First-principles data

crystal; case; functional; remark; ΔE_ads for the molecularly adsorbed state (negative = stable) [eV]
clean TiN(100) surface; "RuO4 adsorbed on a full inhibitor layer of acetic acid (bound by AcOH → C2H3O2* + ½ H2; 5.6 per nm²), less one molecule per cell,, 1.78 nm² surface unit cell"; optB88-vdW//r2SCAN+rVV10; "not checked against measurements; its electronic state is in doubt"; -4.70
a-HfO₂ with a surface OH coverage of 6.7 per nm²; "trimethylgallium adsorbed on a full inhibitor layer of (dimethylamino)trimethylsilane (bound by SiMe3(NMe2) + H* → SiC3H9* + C2H7N; 2.5 per nm²), less one molecule per cell,, 1.19 nm² surface unit cell"; optB88-vdW//r2SCAN+rVV10; "not checked against measurements; one patch of a glass that a learned potential made"; -1.12
clean (111) surface of copper; "(cyclopentadienyl)trimethoxohafnium adsorbed on a full inhibitor layer of aniline (bound by aniline → C6H6N* + ½ H2; 5.4 per nm²), 1.48 nm² surface unit cell"; rev-vdW-DF2//r2SCAN+rVV10; not checked against measurements; -0.46
bare Ru(0001); "trihydrido(trimethylamine)aluminium adsorbed on a full inhibitor layer of (dimethylamino)trimethylsilane (bound by SiMe3(NMe2) → SiC5H14N* + ½ H2; 1.9 per nm²), 1.57 nm² cell"; rev-vdW-DF2//r2SCAN+rVV10; "not checked against measurements; it binds more strongly between the inhibitors"; -0.39
clean (110) surface of tungsten; "H2O adsorbed on a full inhibitor layer of C6H6 (bound by C6H6 → C6H5* + ½ H2; 2.7 per nm²), 1.48 nm² surface unit cell"; optB88-vdW//r2SCAN+rVV10; "r2SCAN+rVV10 missed its lab check on layers' densities and losses; includes a rearrangement of the surface"; -0.26
amorphous SiO₂ slab bearing 4.1 surface Si-CH₃ groups per nm²; bis(cyclopentadienyl)ruthenium adsorbed, 1.45 nm² surface unit cell; r2SCAN+rVV10; "not checked against measurements; one patch of a glass that a learned potential made; the slab may have a lower form"; -0.55